Calculations on a (010)-oriented surface of Y₄CoPd in C2/c (13.1 Å film) with PBEsol yield an electronic DOS in a window of about ±0.2 eV centered on the Fermi energy of 1.236 states/eV per atom.

With r²SCAN+SOC, we obtain for AgCu5 in P4/mmm an electronic DOS in a window of about ±0.2 eV centered on the Fermi energy of 0.285 states/eV per atom.

With r²SCAN+rVV10, we obtain for a (110)-oriented surface of Nb₈In in I4/mmm (6.9 Å film) an electronic DOS in a window of about ±0.2 eV centered on the Fermi energy of 1.382 states/eV per atom.

With HSE06, we obtain for a (100)-oriented surface of WMo₁₀ in C2/m (4.8 Å film) an electronic DOS in a window of about ±0.2 eV centered on the Fermi energy of 0.669 states/eV per atom.

With HSE06, we obtain for La₃RuIn in P6₃/mmc an electronic DOS in a window of about ±0.2 eV centered on the Fermi energy of 0.400 states/eV per atom.

With HSE06, we obtain for a (010)-oriented surface of Zr₂Ti₃Ge₄ in P2₁/c (13.8 Å film) an electronic DOS in a window of about ±0.2 eV centered on the Fermi energy of 0.492 states/eV per atom.

Calculations on a sheet of WReSe₄ in Pmmn (1 layer) with HSE06+D3(BJ) yield an electronic DOS in a window of about ±0.2 eV centered on the Fermi energy of 0.339 states/eV per atom.

Calculations on a (111)-oriented surface of tellurium in Pm3̄m (9.1 Å film) with WC (remark: doubtful) yield an electronic DOS in a window of about ±0.2 eV centered on the Fermi energy of 0.746 states/eV per atom.